DFT results

| Compound | Method | Interface energy [J/m²] |
|---|---|---|
| HfC/GaSb(110) interface | r2SCAN | 0.641 |
| CoSi₂/CdSe(0001) interface | r2SCAN | 1.48 |
| HfN/Ga₂AsP(001) interface | r2SCAN | 1.15 |
| Ca/AlSb(001) interface | r2SCAN | -2.48 |
| Zr/AlSb(001) interface | r2SCAN | -0.324 |
| Gd/SiGe(110) interface | r2SCAN | -2.74 |
| Co₂Si/AlSb(110) interface | r2SCAN | 1.21 |
| Hf₃Si₂/AlSb(001) interface | r2SCAN | 0.824 |
| Er/GaP(001) interface | r2SCAN | -3.62 |
| Cr₃Si/SiGe(110) interface | r2SCAN | 1.72 |
| TaSi2 on Si(001) | r2SCAN | 1.56 |
| ZrSi₂/InGaAs₂(001) interface | r2SCAN | -0.0235 |
| Pb/CdSe(0001) interface | r2SCAN | 0.121 |
| Zr₅Ge₃/SiGe(001) interface | r2SCAN | 0.747 |
| K/CdSe(0001) interface | r2SCAN | -1.90 |
| VSi₂/InAs(110) interface | r2SCAN | 1.55 |